Computed values

Crystal  Case  Functional  Remark  Result
α-cristobalite SiO2(101) slab bearing 4.9 single silanols (≡Si-OH) per square nanometer of surface  band of the bend of OH bonded to Si (the higher in wavenumber of 2 such; one mode per cell) at the reacting site after the step O-H* + SiH3(NiPr2) → O-SiH3* + HNiPr2, simulation cell of 1.6 nm²  PBEsol  not checked against measurements; the product may have lower forms; less sure, as it couples to atoms that were held  out-of-plane IR intensity per cell 14 km/mol
the reaction CH3CHCH2* → CH2CHCH2* + H* on Si-terminated MnP-type RhSi(011) (axes b < a < c)  -  r2SCAN+rVV10//rev-vdW-DF2  the same calculation in rev-vdW-DF2 missed its lab check  activation energy from the adsorbed reactant 0.63 eV; transition-state energy relative to the gas-phase reactant -0.46 eV
Si3≡Si• dangling bond near the Al2O3/Si(001) interface  0.9 Å into the Si from interface 1, the upper (001) face of Si against Al2O3, total charge 0, reaction: Si• + H2 → Si-H + H  r2SCAN  one path at one site in one model; the bonds that change differ from those named; the released atom ends up bonded, not free; the same calculation in HSE06 missed its lab check  energy of the reaction-path starting point relative to the neutral dangling bond and H2 at infinite separation 0.33 eV; transition-state energy relative to the isolated neutral dangling bond and gas-phase H2 1.27 eV; energy of the reaction-path end point relative to the neutral dangling bond and H2 at infinite separation -0.25 eV; asymptotic reaction energy (separated reactants to separated products) 1.51 eV
three-step thermal ALD of RuAl with RuCl4, Al(CH3)2Cl and H2 pulses, in that order, on Al-terminated RuAl(100)  doses: 10 Pa for 2 s then 100 Pa for 10 s then 100 Pa for 10 s, with 5 s purges  a mean-field microkinetic model on optB88-vdW//rev-vdW-DF2 (worse than guessing on published processes)  this model missed its lab check; growth from the precursor alone may be false; saturation is unsure, as dense layers rebuild the surface; self-limited growth, off the film's composition, with solid C favoured  net GPC (Al, 200 °C) 0.00 atoms/nm²; net GPC (Ru, 200 °C) 3.2 atoms/nm²
Σ5 (001) twist grain boundary in fcc Al  -  PBEsol  not checked against measurements  work of separation 1.76 J m⁻²
low-density non-crystalline InGaZnO4 (mass density 5.53 g/cm³)  O atom (bonded to 1 In, 2 Ga and 1 Zn at 1.89 to 2.27 Å), quenched, defect-free, sample ID 5  r2SCAN with semicore states  such values missed their lab check; a learned potential made the glass  ¹⁷O quadrupole coupling constant (C_Q) 2.99 MHz
isolated neutral Be–Rh diatomic system  lowest state found, head-on (180° c.m. scattering), c.m. energies  scalar-relativistic LDA  not checked against measurements  classical turning point at 1 eV 1.358 Å; classical turning point at 3 eV 1.294 Å; classical turning point at 10 eV 1.145 Å; classical turning point at 30 eV 0.964 Å; classical turning point at 100 eV 0.746 Å; classical turning point at 300 eV 0.542 Å
dissociative electron attachment to gas-phase ZnCl2(OH2) giving ZnCl(OH2)⁻ (a weakly bound complex of fragments) + Cl  -  r2SCAN-D4//ωB97X-D3(BJ)  not checked against measurements  thermodynamic threshold energy at 0 K 2.43 eV